Computed values

binary-encounter-Bethe (BEB) theory on Hartree-Fock orbitals with an ωB97M-V threshold gives gaseous SiH3(NCO) (name: (isocyanato)silane) (remark: not checked against measurements) a total electron ionization (EI) cross-section maximum of 8.05 Å² and an incident electron energy at maximum ionization cross section of 80 eV. binary-encounter-Bethe (BEB) theory on Hartree-Fock orbitals with an ωB97M-V threshold predicts that gaseous MoO2Cl2(NHMe2) (name: dichloro(dimethylamine)dioxomolybdenum) (remark: not checked against measurements; Hartree-Fock's electronic state may differ from DFT's) has a total electron ionization (EI) cross-section maximum of 19.3 Å² and an incident electron energy at maximum ionization cross section of 82 eV. binary-encounter-Bethe (BEB) theory on Hartree-Fock orbitals with an ωB97M-V threshold gives gaseous BiF5 (name: bismuth pentafluoride) (remark: not checked against measurements) a total electron ionization (EI) cross-section maximum of 7.47 Å² and an incident electron energy at maximum ionization cross section of 122 eV. binary-encounter-Bethe (BEB) theory on Hartree-Fock orbitals with an ωB97M-V threshold predicts that gaseous AlH3(OH2) (name: aquatrihydridoaluminium) (remark: not checked against measurements) has a total electron ionization (EI) cross-section maximum of 6.81 Å² and an incident electron energy at maximum ionization cross section of 62 eV. binary-encounter-Bethe (BEB) theory on Hartree-Fock orbitals with an ωB97M-V threshold predicts that gaseous As(iPr)Cl2 (name: dichloro(isopropyl)arsine) (remark: not checked against measurements) has a total electron ionization (EI) cross-section maximum of 17.4 Å² and an incident electron energy at maximum ionization cross section of 71 eV. binary-encounter-Bethe (BEB) theory on Hartree-Fock orbitals with an ωB97M-V threshold predicts that gaseous BCl(OEt) (name: chloro(ethoxo)boron) (remark: not checked against measurements) has a total electron ionization (EI) cross-section maximum of 11.3 Å² and an incident electron energy at maximum ionization cross section of 78 eV. binary-encounter-Bethe (BEB) theory on Hartree-Fock orbitals with an ωB97M-V threshold gives gaseous SeI3 (name: selenium triiodide) (remark: not checked against measurements) a total electron ionization (EI) cross-section maximum of 19.5 Å² and an incident electron energy at maximum ionization cross section of 54 eV. binary-encounter-Bethe (BEB) theory on Hartree-Fock orbitals with an ωB97M-V threshold gives gaseous BH2Ph (name: phenylborane) (remark: not checked against measurements) a total electron ionization (EI) cross-section maximum of 14.8 Å² and an incident electron energy at maximum ionization cross section of 73 eV. binary-encounter-Bethe (BEB) theory on Hartree-Fock orbitals with an ωB97M-V threshold predicts that gaseous SnHEt2 (name: diethylhydridotin) (remark: not checked against measurements) has a total electron ionization (EI) cross-section maximum of 15.9 Å² and an incident electron energy at maximum ionization cross section of 66 eV. binary-encounter-Bethe (BEB) theory on Hartree-Fock orbitals with an ωB97M-V threshold gives gaseous Ir(CO)(PH3) (name: carbonyl(phosphine)iridium) (remark: not checked against measurements; Hartree-Fock's electronic state may differ from DFT's) a total electron ionization (EI) cross-section maximum of 13.8 Å² and an incident electron energy at maximum ionization cross section of 72 eV. binary-encounter-Bethe (BEB) theory on Hartree-Fock orbitals with an ωB97M-V threshold predicts that gaseous TiCl3 (name: titanium trichloride) (remark: not checked against measurements; Hartree-Fock's electronic state may differ from DFT's) has a total electron ionization (EI) cross-section maximum of 12.5 Å² and an incident electron energy at maximum ionization cross section of 70 eV. binary-encounter-Bethe (BEB) theory on Hartree-Fock orbitals with an ωB97M-V threshold gives gaseous Ni(CNMe) (name: (methyl isocyanide)nickel) (remark: not checked against measurements; its ionization threshold is unsure; Hartree-Fock's electronic state may differ from DFT's) a total electron ionization (EI) cross-section maximum of 9.04 Å² and an incident electron energy at maximum ionization cross section of 94 eV. binary-encounter-Bethe (BEB) theory on Hartree-Fock orbitals with an ωB97M-V threshold gives gaseous CN (name: cyano radical) a total electron ionization (EI) cross-section maximum of 3.00 Å². binary-encounter-Bethe (BEB) theory on Hartree-Fock orbitals with an ωB97M-V threshold predicts that gaseous Hf(OMe)3 (name: trimethoxohafnium) (remark: not checked against measurements; Hartree-Fock's electronic state may differ from DFT's) has a total electron ionization (EI) cross-section maximum of 17.3 Å² and an incident electron energy at maximum ionization cross section of 81 eV. binary-encounter-Bethe (BEB) theory on Hartree-Fock orbitals with an ωB97M-V threshold gives gaseous PF5 (name: phosphorus pentafluoride) (remark: not checked against measurements; its ionization threshold is unsure) a total electron ionization (EI) cross-section maximum of 6.78 Å² and an incident electron energy at maximum ionization cross section of 128 eV. binary-encounter-Bethe (BEB) theory on Hartree-Fock orbitals with an ωB97M-V threshold gives gaseous VO(NH2)2 (name: diamidooxovanadium) (remark: not checked against measurements; its ionization threshold is unsure; Hartree-Fock's electronic state may differ from DFT's) a total electron ionization (EI) cross-section maximum of 9.61 Å² and an incident electron energy at maximum ionization cross section of 86 eV.